Calculated properties

formula & case & method & remark & result \\
\hline
clean TiN(100) surface & reaction MoO2(acac)2 → C10H13MoO6* + H* (by C-H scission, on the surface's metal atoms; MoO2(acac)2 = bis(acetylacetonato)dioxomolybdenum) at a full inhibitor layer of aniline (bound by aniline → C6H6N* + ½ H2; 4.5 per nm²), less one molecule per cell,, 1.78 nm² cell & rev-vdW-DF2//r²SCAN+rVV10 & not checked against measurements; from a constrained structure, not a true saddle; its electronic state is in doubt; other bonds change too & barrier height measured from the adsorbed state 1.17 eV \\
amorphous HfO₂ surface bearing 6.7 OH groups per nm² & reaction CHO2* + H2O → HCOOH + OH* at a full inhibitor layer of HCOOH (bound by HCOOH + OH* → CHO2* + H2O; 6.7 per nm²), 1.19 nm² cell & r²SCAN+rVV10 & this method missed its lab check on layers' densities and losses; a higher saddle may lie on the way; an unconfirmed saddle; one patch of a glass that a learned potential made & barrier height measured from the adsorbed state 1.19 eV; ΔE‡ relative to the separated reactants 0.40 eV \\
dried amorphous SiO2, with strained, exposed Si and 1.4 free OH per nm² & reaction RuCp2 → Ru(C5H5)* + C5H5* (opening one of the surface's Si-O bonds; RuCp2 = bis(cyclopentadienyl)ruthenium), 1.45 nm² cell & r²SCAN+rVV10 & this method missed its lab check on barriers; an unconfirmed saddle; one patch of a glass that a learned potential made; the slab has a lower form & barrier height measured from the adsorbed state 1.08 eV; ΔE‡ relative to the separated reactants 0.23 eV \\